* reactant complex of the gas-phase insertion TaH3Cp2 + SiH2 → TaH2(SiH3)Cp2, spin singlet: ωB97X-D3(BJ) tantalum–hydrogen distance for the bond that the reaction cleaves 1.86 Å, MBO of the Ta–H bond that breaks in the reaction 0.50, tantalum–silicon distance for the bond that the reaction forms 3.25 Å, Mayer bond order for the tantalum–silicon bond established in the course of the reaction 0.43, silicon–hydrogen distance for the bond that the reaction forms 1.67 Å, Mayer bond order for the silicon–hydrogen bond established in the course of the reaction 0.40
* transition state of the gas-phase protolysis TaH3Cp2 + HCOOH → TaH2(HCOO)Cp2 + H2, along the singlet reaction coordinate: ωB97X-D3(BJ) bond-breaking Ta···H distance 1.91 Å, Mayer bond order of the scissile tantalum–hydrogen bond 0.41, bond-breaking H···O distance 1.49 Å, Mayer bond order of the scissile hydrogen–oxygen bond 0.23, length of the developing tantalum–oxygen bond 2.54 Å, Mayer bond index for the forming Ta-O bond 0.36
* the reactant complex of the gas-phase protolysis TaH(NH2)2Cp2 + NH3 → Ta(NH2)3Cp2 + H2, singlet: ωB97X-D3(BJ) tantalum–hydrogen distance for the bond that the reaction cleaves 1.77 Å, MBO of the Ta–H bond that breaks in the reaction 0.91, hydrogen–nitrogen distance for the bond that the reaction cleaves 1.01 Å, MBO of the H–N bond that breaks in the reaction 0.94, tantalum–nitrogen distance for the bond that the reaction forms 2.31 Å, Mayer bond order for the tantalum–nitrogen bond established in the course of the reaction 0.57
* gas-phase protolysis TaH3Cp2 + CH3SH → TaH2(CH3S)Cp2 + H2: ωB97X-D3(BJ) length of the first reactant's tantalum–hydrogen bond undergoing reaction 1.77 Å, first-reactant Mayer bond order for the Ta–H bond that undergoes reaction 0.92, net charge on the Ta atom in reactant 1 by Hirshfeld partitioning 0.25 e, H–S interatomic distance for the bond undergoing reaction in the second reactant 1.34 Å, Mayer bond order (MBO) of the reactive H–S bond in the second reactant 0.98